Computed values

* amorphous In-Ga-Zn oxide (In:Ga:Zn = 1:3:2), O atom (bonded to 1 In and 2 Ga; 3.01 Å from the defect) at an O vacancy (charge +2; the missing O was bonded to 1 In, 1 Ga and 2 Zn; nearest metals In at 2.4 Å, Zn at 2.5 Å, Zn at 2.8 Å, Ga at 3.0 Å and Ga at 3.3 Å): r2SCAN (remark: such values missed their lab check; a learned potential made the glass) ¹⁷O quadrupolar coupling constant C_Q 4.38 MHz, asymmetry ηQ of the quadrupole coupling tensor 0.43
* the reaction Mo(N(CH3)2)2* + H* → Mo(N(CH3)2)* + HN(CH3)2* on Mo(111): RPBE//rev-vdW-DF2 (remark: a lower minimum lies just before the saddle) barrier height from the separately adsorbed reactants 1.40 eV
* otherwise H-covered Si(001)-2×1, reaction SbH3(g) → SbH2* + H* (dissociative adsorption) at the two atoms of one dimer (bare Si and bare Si), 2.36 nm² cell: rev-vdW-DF2//r²SCAN+rVV10 (remark: r2SCAN+rVV10 missed its lab check on barriers) surface reaction barrier from the adsorbed reactant, E_act 0.33 eV, TS energy vs. separated reactants -0.34 eV, reverse barrier 2.21 eV
* isolated neutral Ne–Ti diatomic system, lowest-lying state found, classical elastic scattering, repulsive part of the interaction, vs. relative kinetic energy: scalar-relativistic r²SCAN (remark: not checked against measurements) transport cross-section σtr at E = 100 eV 2.56 Å², transport cross-section σtr at E = 300 eV 1.37 Å², transport cross-section σtr at E = 1000 eV 0.655 Å², transport cross-section σtr at E = 3000 eV 0.277 Å²
* clean (-111)-oriented monoclinic HfO2 surface, C atom (bonded to 2 F and 2 C; one of 4 alike) of intact adsorbed octafluorocyclobutane, coverage 0.76 × 10¹⁴ cm⁻²: HSE06 ΔSCF on r²SCAN+rVV10 geometries (remark: not checked against measurements) core-level C 1s binding-energy shift (relative to C bonded to 2 F and 2 C in gaseous C4F8) -0.31 eV
* clean Ru(0001) surface, reaction [C4H9S]* + HfCpCl3 → Cl* + [C4H9S]Hf(C5H5)Cl2 (HfCpCl3 = trichloro(cyclopentadienyl)hafnium) at a full inhibitor layer of butanethiol (bound by BuSH → C4H9S* + ½ H2; 5.7 per nm²), A = 1.57 nm², P = 10 Pa: transition-state theory on r²SCAN+rVV10 (remark: not checked against measurements; from a constrained structure, not a true saddle; with estimated vibrations) Arrhenius Ea of the reaction from the adsorbed state at 250 °C 4.24 eV, log10 of the prefactor of the reaction from the adsorbed state in s⁻¹ at 250 °C 12.0, log10 k_fwd (k_fwd in s⁻¹, adsorbed reactant) at 250 °C -28.8, log10 γ (γ = reaction probability per collision) at 250 °C -43.3
* N on O's site in amorphous In-Zn oxide (In:Zn = 1:3), at an O site originally bonded to Zn at 1.96 Å, Zn at 1.96 Å, Zn at 1.99 Å, In at 2.18 Å, Fermi level at the conduction band minimum, against ½N2 and ½O2: HSE06 (remark: a learned potential made the glass; not checked against measurements, and a related check on crystals missed; one site in one model; may include the glass's own relaxation) E^f (q = +1) 5.59 eV, E^f (q = -1) 4.33 eV
* Hf0.5Zr0.5O2:La (18.8 cat%) in the monoclinic P21/c phase with compensating V_O on 4.69% of sites, fully relaxed, single Hf13Zr13La6O61 SQS: LDA (remark: not checked against measurements; the monoclinic phase is strongly distorted) ε∞ (mean) 5.00
* Ga2O3 in the amorphous state, Ga atom (bonded to 5 O at 1.85 to 2.25 Å), defect-free quenched configuration #4: r2SCAN (remark: such values missed their lab check; a learned potential made the glass) ⁷¹Ga quadrupole coupling constant (C_Q) -17.9 MHz, asymmetry ηQ of the quadrupole coupling tensor 0.27
* formation of the MnI⁺/I⁻ ion pair in electron collisions with free MnI2 molecules: PBE0-D3(BJ)//ωB97X-D3(BJ) (remark: not checked against measurements) minimum energy thermochemically required for the reaction at 0 K 7.84 eV
* a Si vacancy near the interface of SiO2 on 4H-SiC(11-20), 2.2 Å into the 4H-SiC from interface 2, at a site bonded to 4 C: HSE06 (remark: one site in one model; one charge is only metastable; the defect moves or rebonds away from this site; includes a wider rearrangement of the stack; this method missed its lab check) vertical (-1 → -2) level relative to the valence band maximum of 4H-SiC 3.75 eV, energy gained by relaxing the defect in charge state -2 from the geometry of charge state -1 0.55 eV, vertical (-2 → -1) level relative to the valence band maximum of 4H-SiC 2.36 eV, energy gained by relaxing the defect in charge state -1 from the geometry of charge state -2 0.84 eV, mass-weighted displacement ΔQ between charge states -1 and -2 1.4 amu^½ Å
* electron ionization of gaseous SiCl(NH2)2 with neutral loss of SiCl(NH2) to leave NH2⁺ and 2 free electrons: ωB97M-V//ωB97X-D3(BJ) (remark: not checked against measurements) minimum energy thermochemically required for the reaction at 0 K 13.47 eV
* SiGe (F-43m) with Ga replacing 1.56% of the Ge atoms (3.7×10²⁰ cm⁻³), chemically ordered alloy, periodic neutral impurities, r2SCAN lattice of the undoped host, spin-orbit coupling neglected: r2SCAN (remark: the same calculation in HSE06 missed its lab check) calculated doped-minus-undoped band gap difference using the host-like band edges -0.035 eV
* model 2 of the a-SiO2/a-InGaZnO4 interface with a nearby O vacancy and added N, 5.7 angstroms inside the SiO2 (amorphous) from interface 1: HSE06 (remark: one site in one model; this method missed its lab check) (+1/0) charge transition level above the a-InGaZnO4 VBM 0.25 eV, (0/-1) charge transition level above the a-InGaZnO4 VBM 2.48 eV
* gas-phase reaction Mo(CO)5(thf) → Mo(CO)4(thf) + CO, thf: tetrahydrofuran: ωB97M(2)//PBE0-D3(BJ) (remark: this method missed its lab check) bond dissociation enthalpy (BDE) at 298 K 142.0 kJ/mol
* the gas-phase dissociative ionization e⁻ + Si(CH2SiMe3)Cl3 → SiCl3 + CH2SiMe3⁺ (rearranged) + 2 e⁻: B2GP-PLYP-D3(BJ)//ωB97X-D3(BJ) (remark: not checked against measurements) minimum energy thermochemically required for the reaction at 0 K 10.49 eV
* amorphous multicomponent oxide with In, Ga and Zn cations in a mole ratio of 3:1:2, Ga atom (bonded to 4 O at 1.81 to 1.88 Å) (the lower in coupling of 2 such), defect-free quenched configuration #4: r²SCAN with semicore states (remark: such values missed their lab check; a learned potential made the glass) ⁷¹Ga quadrupole coupling constant (C_Q) 14.9 MHz
* wurtzite AlN:Y with 16.7% cation substitution and Y columns running along the c axis, fully relaxed Al40Y8N48 supercell: HSE06 (remark: not checked against measurements) a-axis lattice constant 3.226 angstrom, c lattice parameter 5.053 angstrom
* gaseous V(CF3)Cl3, name: trichloro(trifluoromethyl)vanadium: ωB97X-D3(BJ) energy of zero-point vibrations 0.487 eV, smallest harmonic wavenumber 57 cm⁻¹, maximum harmonic wavenumber ν̃_max 1159 cm⁻¹
* clean W(110) surface, reaction Hf(NMe2)4 → C8H23HfN4* + H* (by C-H scission; Hf(NMe2)4 = tetrakis(dimethylamido)hafnium) at a full inhibitor layer of pyrrole (bound by pyrrole → C4H4N* + ½ H2; 4.7 per nm²), less one molecule per cell,, A = 1.48 nm², P = 10 Pa: transition-state theory on optB88-vdW//r²SCAN+rVV10 (remark: not checked against measurements; with estimated vibrations) log10 k_fwd (k_fwd in s⁻¹, adsorbed reactant) at 250 °C 2.0
* aqueous reaction H10N6Si4 (SMILES N1[SiH]2N[SiH]3N[SiH]1N[SiH](N2)N3) + H3PO4 → H13N6O4PSi4 (SMILES N[SiH]1N[SiH]2N[SiH](N1)N[SiH](OP(=O)(O)O)N2), 1 mol dm⁻³ in pure water, undissociated forms, no explicit solvent: r²SCAN-D4/SMD//B3LYP-D4 (remark: checked against only a few measurements) free energy of reaction ΔGr (T = 25 °C) -144.7 kJ/mol
* tantalum silicide (Ta2Si) (I4/mcm), r2SCAN-relaxed structure: PBEsol + Boltzmann transport with a constant mean free path (remark: the same calculation in r2SCAN missed its lab check) low-field Hall coefficient R0 for H ∥ a at T = 295 K -1.66 ×10⁻¹⁰ m³/C, RH (ordinary, B → 0, B ∥ c, T = 295 K, negative if electron-like) -7.83 ×10⁻¹⁰ m³/C, direction-averaged ordinary low-field Hall coefficient RH at 295 K (negative for electrons) -3.72 ×10⁻¹⁰ m³/C
* calcium nickel silicide (CaNi2Si) (P63/mmc), r2SCAN-relaxed structure: LAK + Boltzmann transport with a constant mean free path (remark: not checked against measurements) relative resistivity change in a transverse magnetic field (orbital effect, averaged over three axes, B times mean free path of 100 T nm) 1.8 %, relative resistivity change in a transverse magnetic field (orbital effect, averaged over three axes, B times mean free path of 1000 T nm) 23 %, orbital LMR at B × MFP = 100 T nm (mean of three axes) 1.1 %, orbital LMR at B × MFP = 1000 T nm (mean of three axes) 10 %
* Co-Al compound CoAl (Pm-3m), isolated 0.42 nm thick (100) slab, 3 atomic planes, both outermost planes Al, [010] transport at 300 K: RPBE on rescaled PBEsol geometries (remark: not checked against measurements) width-normalised Sharvin conductance GSh/W 5.65 G₀/nm, Sharvin conductance per unit area 1.02 ×10¹⁵ S/m², ballistic conductance per area normalized to the bulk value 2.17, conductivity normalised by its bulk value at the same constant τ 2.34, ratio of majority-spin to total ballistic conductance 66 %
* gas-phase reaction Sn(dmp)2 → Sn(dmp) + dmp, dmp: 3-dimethylaminopropyl: r²SCAN-D4//PBE0-D3(BJ) (remark: not checked against measurements) bond dissociation enthalpy (BDE) at 298 K 240.5 kJ/mol
* reaction of adsorbed Ta(NH2)I with adsorbed H to form adsorbed Ta(NH2) and HI on the N-terminated (10-11) surface of ε-TaN: optB88-vdW//rev-vdW-DF2 (remark: the same calculation in rev-vdW-DF2 missed its lab check; only an estimate, as no saddle converged; the top lies below the separated reactants or products) barrier height from the separately adsorbed reactants 2.45 eV
* gas-phase reaction WHF3 → WF2 + HF: ωB97M-V//PBE0-D3(BJ) (remark: not checked against measurements) one-step activation enthalpy at 298 K 277.3 kJ/mol, Gibbs free energy of activation at 298 K and 1 bar (one step) 276 kJ/mol, Gibbs free energy of activation at 500 K and 1 bar (one step) 276 kJ/mol, Gibbs free energy of activation at 700 K and 1 bar (one step) 276 kJ/mol
* amorphous multicomponent oxide with In, Ga and Zn cations in a mole ratio of 1:1:2, O atom (neighbours Ga at 1.81 Å (which has 3 O), Zn at 1.99 Å (4 O), Zn at 2.11 Å (4 O), In at 2.30 Å (6 O); 3.06 Å from the defect) at an O vacancy (charge +1; the missing O was bonded to 1 In and 2 Ga; nearest metals Ga at 1.8 Å, Ga at 1.8 Å, In at 2.3 Å, Zn at 3.1 Å and Ga at 3.4 Å): HSE06 on r²SCAN geometries (remark: a learned potential made the glass; this form is never the stable one in HSE06) s-orbital spin population in the atom's PAW sphere 0.003 electrons, p-electron spin moment of the atom within its PAW sphere 0.042 electrons
* antipolar orthorhombic HfO2 (space group Pbca) in which yttrium and germanium substitute for 12.5% and 6.25% of the cations, respectively, and 3.12% of the oxygen sites are left empty to compensate, fully relaxed, single Hf26Y4Ge2O62 SQS: LDA (remark: not checked against measurements) calculated band gap Eg (counting any defect levels) 3.6 eV
* hydroxylated m-ZrO2(-111) slab carrying 4.5 bridging OH per nm², reaction C4H10O3P* + H2 → BuPO3H2 + H* at a full inhibitor layer of butylphosphonic acid (bound by BuPO3H2 + OH* → PC4H10O3* + H2O; 4.5 per nm²), A = 1.33 nm² per cell: rev-vdW-DF2//r²SCAN+rVV10 (remark: r2SCAN+rVV10 missed its lab check on layers' densities and losses; other bonds change too; the reference surface relaxed to a lower form) reaction energy from the separated reactants to the adsorbed products 2.55 eV, reaction energy including product desorption, relative to the separated reactants 3.09 eV, byproduct desorption energy, E_des 0.53 eV
* amorphous InGaZnO4, O atom (bonded to 1 In, 1 Ga and 2 Zn; 3.32 Å from the defect) at an O vacancy holding one H (charge +1; as H on metal; the missing O was bonded to 1 In and 3 Zn; nearest metals Zn at 1.9 Å, Zn at 2.0 Å, In at 2.0 Å, Zn at 2.8 Å and Zn at 3.3 Å): r2SCAN (remark: such values missed their lab check; a learned potential made the glass; includes a lasting rearrangement of the glass) ¹⁷O quadrupolar coupling constant C_Q -2.41 MHz, asymmetry ηQ of the quadrupole coupling tensor 0.58
* amorphous multicomponent oxide with In, Ga and Zn cations in a mole ratio of 2:1:2, Zn atom (bonded to 4 O; 3.23 Å from the defect) at an O vacancy holding one H (charge +1; as H on metal; the missing O was bonded to 1 In and 2 Ga; nearest metals Ga at 2.1 Å, Ga at 2.4 Å, In at 2.7 Å, Zn at 3.2 Å and Zn at 3.2 Å): LAK on r²SCAN geometries (remark: such values missed their lab check; a learned potential made the glass) C_Q(⁶⁷Zn) -21.5 MHz